| Compound | Space group | Case | Functional | Remark | Result | experimental value |
|---|---|---|---|---|---|---|
| tetragonal cerium rhodium boride (CeRh4B4) | P4_2/nmc | (100)-oriented surface, slab: large | RPBE | - | adsorption energy of CO calculated with the RPBE functional -1.986 eV | - |
| monoclinic intermetallic Co5Ga (310) | C2/m | - | r2SCAN | - | surface formation energy 1.96 J/m2 | - |
| orthorhombic barium magnesium telluride (BaMgTe2) | Pnma | - | r2SCAN+rVV10 | - | incompressibility 34 GPa | - |
| LaAuIn | P-62m | - | r2SCAN | - | calculated band gap 0.00 eV | - |
| rhombohedral scandium hafnium nitride (Sc3Hf5N8) | R-3m | (01-12)-oriented surface | the study of adsorption in HSE06+D4 (starting from r2SCAN's structures) | on one of two sides that nearly tie | ΔE_ads of H (HSE06-D4) -0.63 eV; ΔE_ads of S (HSE06-D4) -1.87 eV; ΔE_H* − ΔE_S* at the HSE06-D4 level 1.24 eV | - |
| monoclinic lanthanum platinum germanide (La2PtGe) | P2_1/m | - | r2SCAN+rVV10 | - | elastic shear modulus 28 GPa; Young's modulus of elasticity 74 GPa | - |
| calcium ferrite-type MgAl2O4 | - | - | DD-RSH-CAM | - | calculated difference between the lowest direct and fundamental band gaps (E_dir − E_g) in DD-RSH-CAM 0.00 eV | - |
| tetragonal ZnIn2GeN4 (110) | I-42m | - | DD-RSH-CAM, as a correction to r2SCAN+rVV10 | from the mean of two faces 0.9 eV apart | ionisation energy (DD-RSH-CAM) 6.30 eV; depth of the DD-RSH-CAM conduction band minimum below the vacuum level 4.60 eV | - |
| ScInS3 | Cmc21 | - | HSE06+D3 | - | total magnetic moment per atom 0.00 μB per atom | - |
| pyrite-type ZnSe2 (100) | - | - | r2SCAN | on (100), nearest to Se | DFT-r2SCAN reaction barrier for H2 dissociation starting from the free molecule and clean surface 1.144 eV; r²SCAN co-adsorption energy of adjacent H2 fragments 0.12 eV; energy of the H2 dissociation transition state with the r2SCAN functional 1.14 eV | - |
| monoclinic zirconium sulfide (ZrS3) | P2_1/m | - | HSE06+D3 | - | calculated direct gap E_g^dir 2.01 eV; calculated fundamental gap including spin–orbit effects 1.87 eV; calculated density 3.93 g/cm^3; signed distance to the hull of all other phases (positive above) -126 meV atom⁻¹ | smallest direct gap 2.57 eV (ZrSe3 type, single crystal, E perpendicular to b, optical absorption), optical gap 2.17 eV (monoclinic, single crystal, optical transmission), density 3.66 g/cm³ (monoclinic, 298 K) |
| SmPd2Ga | Pnma | (101) surface | r2SCAN | on (101), S next to Ga and Sm, H to Pd and Sm | r²SCAN co-adsorption energy of adjacent H2S fragments -1.74 eV | - |